Simulation summary

| formula | space group | system | theory | result | experiment |
|---|---|---|---|---|---|
| BaZrV2O8 (barium zirconium vanadium oxide) | #164 | - | r²SCAN | strong optical absorption onset E_onset at 10 μm⁻¹ 3.909 eV; reflectance at 589 nm 12.94 %; n(589 nm) 2.123; n(193 nm) 1.795 | - |
| CsRbLa2O4 (cesium rubidium lanthanum oxide) | #187 | - | LAK | strong optical absorption onset E_onset at 10 μm⁻¹ 4.555 eV; reflectance at 589 nm 10.80 %; n(589 nm) 1.979; Im(ñ) at 589 nm 0.000; n(193 nm) 2.276; Im(ñ) at 193 nm 0.834 | - |
| Cs2AlGaC4O12 | P-1 | -1% uniaxial strain along [100] | HSE06 | strong optical absorption onset E_onset at 10 μm⁻¹ 7.157 eV; reflectance at 589 nm 5.559 %; n(589 nm) 1.617; Im(ñ) at 589 nm 0.000; n(193 nm) 1.847; Im(ñ) at 193 nm 0.008 | - |
| HgPb2O2Cl2 | #12 | - | LDA | strong optical absorption onset E_onset at 10 μm⁻¹ 3.064 eV; reflectance at 589 nm 21.06 %; n(589 nm) 2.696; Im(ñ) at 589 nm 0.002; n(193 nm) 2.319; Im(ñ) at 193 nm 1.642 | - |
| SrTiO3 (STO) | #74 | - | PBEsol | strong optical absorption onset E_onset at 10 μm⁻¹ 2.596 eV; n(589 nm) 2.911; Im(ñ) at 589 nm 0.029; n(193 nm) 1.924 | SrTiO3 (Pm-3m): refractive index 2.41 (visible light) |
| SrBaNH | #186 | - | PBEsol | strong optical absorption onset E_onset at 10 μm⁻¹ 1.930 eV; reflectance at 589 nm 32.08 %; n(589 nm) 3.350; Im(ñ) at 589 nm 0.899; n(193 nm) 1.356; Im(ñ) at 193 nm 1.091 | - |
| SO3 | P21/c | +4.5% shear strain between [001] and [010] | HSE06+D3(BJ) | strong optical absorption onset E_onset at 10 μm⁻¹ 8.477 eV; reflectance at 589 nm 5.789 %; n(589 nm) 1.634; Im(ñ) at 589 nm 0.000; n(193 nm) 1.802; Im(ñ) at 193 nm 0.000 | - |
| Ag3K3SbAs | #160 | at 6 GPa | HISS | strong optical absorption onset E_onset at 10 μm⁻¹ 2.251 eV; reflectance at 589 nm 32.74 %; n(589 nm) 3.640; Im(ñ) at 589 nm 0.343; n(193 nm) 1.426; Im(ñ) at 193 nm 1.471 | - |
| Mg3Nb2O8 | C2/m | -2% uniaxial strain along [100] | PBEsol | strong optical absorption onset E_onset at 10 μm⁻¹ 4.841 eV; reflectance at 589 nm 13.06 %; n(589 nm) 2.132; Im(ñ) at 589 nm 0.000; n(193 nm) 2.251; Im(ñ) at 193 nm 1.033 | - |
| Na2AlH5 (sodium aluminum hydride) | #123 | +2.4% biaxial strain in the (110) plane | HSE06 | strong optical absorption onset E_onset at 10 μm⁻¹ 5.770 eV; reflectance at 589 nm 6.616 %; n(589 nm) 1.693; Im(ñ) at 589 nm 0.000; n(193 nm) 2.276; Im(ñ) at 193 nm 0.598 | - |
| Zn3HgSe2Te2 | Amm2 | on the lattice of Cd3HgSe2Te2 | sX-LDA | strong optical absorption onset E_onset at 10 μm⁻¹ 2.072 eV; reflectance at 589 nm 29.85 %; n(589 nm) 3.326; Im(ñ) at 589 nm 0.500; n(193 nm) 1.909; Im(ñ) at 193 nm 1.627 | - |
| AgRbC2N2 | #166 | - | r²SCAN | strong optical absorption onset E_onset at 10 μm⁻¹ 4.102 eV; reflectance at 589 nm 5.632 %; n(589 nm) 1.622; Im(ñ) at 589 nm 0.000; n(193 nm) 1.635; Im(ñ) at 193 nm 0.374 | - |
| CsAgCdSe2 (cesium silver cadmium selenide) | #119 | on the lattice of CsAgCdTe2 | rev-vdW-DF2 | strong optical absorption onset E_onset at 10 μm⁻¹ 2.457 eV; reflectance at 589 nm 21.57 %; n(589 nm) 2.666; Im(ñ) at 589 nm 0.397; n(193 nm) 1.159; Im(ñ) at 193 nm 1.785 | - |
| La2CdO4 (lanthanum cadmium oxide) | #64 | on the lattice of La2CuO4 | PBEsol | strong optical absorption onset E_onset at 10 μm⁻¹ 4.126 eV; reflectance at 589 nm 17.28 %; n(589 nm) 2.422; Im(ñ) at 589 nm 0.024; n(193 nm) 2.436; Im(ñ) at 193 nm 1.261 | - |
| tetragonal Ta2Bi2PbO9 | - | - | r²SCAN | strong optical absorption onset E_onset at 10 μm⁻¹ 3.960 eV; reflectance at 589 nm 19.40 %; n(589 nm) 2.574; Im(ñ) at 589 nm 0.000; n(193 nm) 2.385; Im(ñ) at 193 nm 1.909 | - |
| Pb3ZnSTe3 | R3m | - | r2SCANh | strong optical absorption onset E_onset at 10 μm⁻¹ 2.275 eV; reflectance at 589 nm 31.51 %; n(589 nm) 3.538; Im(ñ) at 589 nm 0.265; n(193 nm) 1.008; Im(ñ) at 193 nm 1.899 | - |
| YCa2SbO6 | #225 | - | DD-RSH-CAM | strong optical absorption onset E_onset at 10 μm⁻¹ 7.554 eV; reflectance at 589 nm 8.070 %; n(589 nm) 1.794; Im(ñ) at 589 nm 0.000; n(193 nm) 2.111; Im(ñ) at 193 nm 0.000 | - |
| Li3AgLu4Se8 (lithium silver lutetium selenide) | #164 | - | r²SCAN | strong optical absorption onset E_onset at 10 μm⁻¹ 2.759 eV; reflectance at 589 nm 24.84 %; n(589 nm) 2.985; Im(ñ) at 589 nm 0.076; n(193 nm) 2.422; Im(ñ) at 193 nm 1.779 | - |
| Bi2TeO6 | #41 | - | r²SCAN | strong optical absorption onset E_onset at 10 μm⁻¹ 3.388 eV; reflectance at 589 nm 17.57 %; n(589 nm) 2.444; Im(ñ) at 589 nm 0.002; n(193 nm) 2.441; Im(ñ) at 193 nm 1.252 | - |
| Mg2Ta2O7 | C2/m | -1.5% uniaxial strain along [100], other dimensions held | mBJ | strong optical absorption onset E_onset at 10 μm⁻¹ 5.835 eV; reflectance at 589 nm 7.905 %; n(589 nm) 1.782; Im(ñ) at 589 nm 0.000; n(193 nm) 2.208; Im(ñ) at 193 nm 0.528 | - |
| Rb2In2As2O | C2/m | - | r²SCAN | strong optical absorption onset E_onset at 10 μm⁻¹ 2.327 eV; reflectance at 589 nm 26.53 %; n(589 nm) 3.095; Im(ñ) at 589 nm 0.289; n(193 nm) 1.297; Im(ñ) at 193 nm 1.775 | - |
| cinnabar-type HgSe | P3221 | +3.6% shear strain between [11-20] and [1-100] | evGW@r2SCAN | strong optical absorption onset E_onset at 10 μm⁻¹ 2.876 eV; reflectance at 589 nm 30.06 %; n(589 nm) 3.421; Im(ñ) at 589 nm 0.139; n(193 nm) 1.453; Im(ñ) at 193 nm 2.142 | unstrained HgSe (F-43m): refractive index 3.46 (at 589 nm) |
| RuO4 (ruthenium tetroxide) | #15 | - | PBEsol0 | strong optical absorption onset E_onset at 10 μm⁻¹ 4.370 eV; reflectance at 589 nm 15.94 %; n(589 nm) 2.329; Im(ñ) at 589 nm 0.000; n(193 nm) 1.571; Im(ñ) at 193 nm 0.486 | - |
| AgBGeO4 | #82 | - | PBEsol | strong optical absorption onset E_onset at 10 μm⁻¹ 3.811 eV; reflectance at 589 nm 11.66 %; n(589 nm) 2.037; Im(ñ) at 589 nm 0.013; n(193 nm) 2.139; Im(ñ) at 193 nm 0.511 | - |
| CsPbI3 (cesium lead triiodide) | #63 | - | B3LYP | strong optical absorption onset E_onset at 10 μm⁻¹ 3.708 eV; reflectance at 589 nm 14.25 %; n(589 nm) 2.213; Im(ñ) at 589 nm 0.000; n(193 nm) 1.105; Im(ñ) at 193 nm 1.079 | CsPbI3 (phase not stated): refractive index 2.46 (at 435 nm) |
| LiNaCs4B2P4 | #8 | - | r²SCAN | strong optical absorption onset E_onset at 10 μm⁻¹ 2.419 eV; reflectance at 589 nm 22.42 %; n(589 nm) 2.799; Im(ñ) at 589 nm 0.004; n(193 nm) 1.755; Im(ñ) at 193 nm 0.912 | - |
| CdMgGe2O4 | #25 | - | HSE06+D3 | strong optical absorption onset E_onset at 10 μm⁻¹ 2.168 eV; reflectance at 589 nm 21.35 %; n(589 nm) 2.644; Im(ñ) at 589 nm 0.410; n(193 nm) 1.796; Im(ñ) at 193 nm 0.859 | - |
| AuCl3 (gold(III) chloride) | #14 | +4.5% shear strain between [001] and [010] | evGW@r2SCAN | strong optical absorption onset E_onset at 10 μm⁻¹ 4.253 eV; reflectance at 589 nm 12.12 %; n(589 nm) 2.068; Im(ñ) at 589 nm 0.000; n(193 nm) 2.846; Im(ñ) at 193 nm 0.920 | - |
| BiLaSrBaO6 | #8 | - | r²SCAN | strong optical absorption onset E_onset at 10 μm⁻¹ 3.233 eV; reflectance at 589 nm 14.26 %; n(589 nm) 2.213; Im(ñ) at 589 nm 0.000; n(193 nm) 2.916; Im(ñ) at 193 nm 0.822 | - |
| Ag2PbGeO4 | #23 | - | PBEsol | strong optical absorption onset E_onset at 10 μm⁻¹ 2.131 eV; reflectance at 589 nm 25.42 %; n(589 nm) 2.957; Im(ñ) at 589 nm 0.449; n(193 nm) 1.751; Im(ñ) at 193 nm 1.066 | - |
| SnMnAgTlBr6 | #146 | - | PBEsol | strong optical absorption onset E_onset at 10 μm⁻¹ 2.377 eV; reflectance at 589 nm 25.38 %; n(589 nm) 3.030; Im(ñ) at 589 nm 0.017; n(193 nm) 1.749; Im(ñ) at 193 nm 1.453 | - |
| CdAg2SiS2Se2 | #5 | -0.8% biaxial strain in the (001) plane | PBEsol | strong optical absorption onset E_onset at 10 μm⁻¹ 2.266 eV; reflectance at 589 nm 27.54 %; n(589 nm) 3.161; Im(ñ) at 589 nm 0.367; n(193 nm) 2.093; Im(ñ) at 193 nm 1.819 | - |